First-principles data

crystal, space group, case, functional, remark, result
m-hafnium(IV) oxide, -, "oxygen-site vacancy (V_O), charge +1, spin 1/2, on the O site with 3 Hf at a mean 2.08 Å, about C1 symmetry, nucleus: O with 4 Hf at 2.11 to 2.31 Å, 4.41 Å from the atom with the most spin", HSE06, -, isotropic hyperfine interaction with the oxygen-17 nucleus -13.0 MHz; ¹⁷O dipolar hyperfine coupling T (A∥ = a_iso + 2T) -4.32 MHz; ¹⁷O quadrupole coupling constant -0.72 MHz; η 0.88; spin density integrated over the atom's Voronoi cell 0.067 electrons; atomic s spin population ρs (PAW sphere) 0.001 electrons
α-quartz silicon(IV) oxide, "P3₂21, trigonal", "defect pair of a phosphorus substitutional on silicon and a hydrogen interstitial (P_Si–Hᵢ), charge +1, spin 1/2, about C1 symmetry, nucleus: O with 1 P at 1.55 Å and 1 Si at 1.69 Å, 1.55 Å from the atom with the most spin", HSE06, this charge is never the stable one, isotropic hyperfine interaction with the oxygen-17 nucleus -21.2 MHz; ¹⁷O dipolar hyperfine coupling T (A∥ = a_iso + 2T) -20.4 MHz; ¹⁷O quadrupole coupling constant -6.59 MHz; η 0.50; spin density integrated over the atom's Voronoi cell 0.106 electrons; atomic s spin population ρs (PAW sphere) 0.003 electrons
hafnium zirconate (HfZrO₄), "Pc, monoclinic", "gallium substitutional on hafnium (Ga_Hf), polar orthorhombic phase, Hf and Zr in alternate (001) planes, charge 0, spin 1/2, about C1 symmetry, nucleus: O with 2 Hf at 2.02 to 2.23 Å and 1 Zr at 2.17 Å, 2.61 Å from the atom with the most spin", HSE06, "a lower, rearranged state exists", isotropic hyperfine interaction with the oxygen-17 nucleus -13.9 MHz; ¹⁷O dipolar hyperfine coupling T (A∥ = a_iso + 2T) -13.0 MHz; ¹⁷O quadrupole coupling constant 1.86 MHz; η 0.71; spin density integrated over the atom's Voronoi cell 0.074 electrons; atomic s spin population ρs (PAW sphere) 0.002 electrons
bixbyite diindium trioxide, -, "nitrogen substitutional on oxygen (N_O), charge +3, spin 1, about C1 symmetry, nucleus: O with 1 N at 1.26 Å and 1 In at 2.37 Å, 1.26 Å from the atom with the most spin", DD-PBE0 on HSE06 geometries, -, isotropic hyperfine interaction with the oxygen-17 nucleus -25.2 MHz; ¹⁷O dipolar hyperfine coupling T (A∥ = a_iso + 2T) 26.7 MHz; ¹⁷O quadrupole coupling constant -7.39 MHz; spin density integrated over the atom's Voronoi cell 0.581 electrons